Simulation summary

r²SCAN run on Si2GeSn in P3m1, No. 156, +0.5% uniaxial strain along [0001] finished: density of states within about 0.2 eV of the Fermi level = 0.070 states/eV per atom, energy relative to the unstrained cell = 0.281 meV/atom, uniaxial stress, positive in tension = 0.772 GPa
DFT-LDA run on InAlO3 in Pm-3m, at 2 GPa finished: volume = 10 Å³/atom
GGA-PBE run on Ag6AlAs in Pmm2, No. 25 finished: volume = 18 Å³/atom
PET-OMAD-S (machine-learned potential) run on Ag3Li3Sn2 in Pmm2, No. 25 finished: lowest optical phonon at the zone centre (negative if imaginary) = 75.18 cm⁻¹
GFN1-xTB (tight binding) run on LiBi6Se8 in R-3, No. 148 finished: shear modulus (Hill average) = 17.43 GPa, Young's modulus (Hill average) = 47.85 GPa, elastic constant C11 = 111.3 GPa, elastic constant C12 = 49.53 GPa, elastic constant C13 = 29.10 GPa, elastic constant C33 = 125.3 GPa
PBE+D3(BJ) run on CdHgCl4 in C2/m, No. 12 finished: lowest optical phonon at the zone centre (negative if imaginary) = 33.38 cm⁻¹, mean electronic relative permittivity = 3.837
rVV10 run on Sn3SiC2 in P3m1, No. 156, at 2 GPa finished: change in volume = -3.828 %
GGA-PBEsol run on YLuO3 in P2_1/m, No. 11 finished: electron effective mass = 0.88 m_e
GGA-PBEsol run on Ba3SrSi8 in R32, No. 155, +1.6% biaxial strain in the (11-20) plane finished: energy relative to the unstrained cell = 4.650 meV/atom, mean in-plane stress, positive in tension = 1.915 GPa
MACE-MPA-0 (machine-learned potential) run on LiCd in Pm-3m, No. 221 finished: volume = 18 Å³/atom
GGA-PBEsol run on anti-Ruddlesden–Popper Ca4As2O finished: lowest optical phonon at the zone centre (negative if imaginary) = 103.8 cm⁻¹
HSE run on Pb2CdSeTe2 in P3m1, No. 156, at 3 GPa finished: calculated smallest direct gap = 1.021 eV